{"compound": "InMn4Hf", "space_group": "F-43m", "system": "titanium-on-hafnium substitution, 1 in 4", "method": "r²SCAN+rVV10", "remark": "doubtful", "substitution energy E_sub [eV]": 0.1}
{"compound": "Pd2Si", "space_group": "P31m", "system": "tungsten-on-silicon substitution (site 2 of 2), 1 in 9", "method": "optB88-vdW", "remark": "doubtful: it includes the strain energy of another functional's geometry", "substitution energy E_sub [eV]": 2.6}
{"compound": "RuZrLa2As2O2", "space_group": "P-4m2", "method": "r2SCAN", "mean atomic volume [Å³ per atom]": 19}
{"compound": "CsVMo2O8", "space_group": "P-3", "system": "Nb substituting for Mo, 1 in 6", "method": "HSE06", "remark": "doubtful: the cells may differ in a second way, such as a distortion that only some of them made, so their differences needn't come from the stated change", "theoretical largest gap near EF [eV]": 1.461, "theoretical highest occupied to lowest unoccupied eigenvalue gap [eV]": 0.402}
{"compound": "ordered Hf1.5Zr0.5BiP", "space_group": "P3m1", "system": "(11-20) surface, 9.5 Å film", "method": "PBEsol", "DOS within ~0.2 eV of EF [states/eV per atom]": 0.485}
{"compound": "NiS2", "system": "slab cut parallel to the (100) plane, about 9 Å thick", "method": "HISS", "theoretical bandgap energy [eV]": 0.0}
{"compound": "Cu5Ni6Ta", "space_group": "P2/m", "system": "neutral tantalum antisite on the copper site (next to 3 Cu, 8 Ni and 1 Ta), 24-atom cell", "method": "r2SCAN", "DOS within ~0.4 eV of EF [states/eV per atom]": 0.511}
{"compound": "Hf2Se3", "space_group": "R-3", "system": "neutral hafnium monovacancy (site 1 of 3), 30-atom cell, Se-rich", "method": "PBEsol", "defect formation energy [eV]": -2.4}